Simulation summary

When hexagonal LaHTe in P-6m2 is calculated with PBE, the total magnetic moment per atom is 0.00 μB/atom.
When tetragonal Ti2S2F in I4/mmm is calculated with PBE, the total magnetic moment per atom is 0.00 μB/atom.
When cubic CsLiSO4 in F-43m is calculated with r²SCAN0, the total magnetic moment per atom is 0.00 μB/atom.
When hexagonal Mg2Zn3Si in P6_3/mmc is calculated with r2SCAN, the total magnetic moment per atom is 0.00 μB/atom.
We ran r²SCANh on KTaS3 in Cc and found that its total magnetic moment per atom is 0.00 μB/atom.
We ran r2SCAN on cubic HfSnF6 in Fm-3m and found that its total magnetic moment per atom is 0.00 μB/atom.
We ran r2SCAN on orthorhombic KNaAg2F5 in Pmc2_1 and found that its total magnetic moment per atom is 0.00 μB/atom.
When cubic Li2MnSn in F-43m is calculated with r2SCAN, the total magnetic moment per atom is 0.00 μB/atom.
We ran PBE on tetragonal RbMnF4 in P4/mbm and found that its total magnetic moment per atom is 0.67 μB/atom.
When monoclinic MgBe2Nb2S6 in Pc is calculated with r2SCAN, the total magnetic moment per atom is 0.00 μB/atom.
We ran r²SCAN+rVV10 on orthorhombic Pb2MnO4 in Fmm2 and found that its total magnetic moment per atom is 0.00 μB/atom.
We ran PBE on L11 CoPt in R-3m and found that its total magnetic moment per atom is 1.08 μB/atom. Experiment gives CoPt (tetragonal, P4/mmm) a saturation moment per atom of 1.18 μB (low temperature).